Simulation summary

| Compound | Symmetry | Case | Functional | Result |
|---|---|---|---|---|
| W16C16H | Fmm2 | nonmagnetic calculation | DFT-r2SCAN | density ρ 15.51 g/cm^3; cohesive energy per atom 7.78 eV per atom; density of states at the Fermi level 0.089 per eV per atom |
| SnCdRb2Te4 | I-42m | - | r²SCAN+rVV10 | net spin moment 0.00 μB/atom |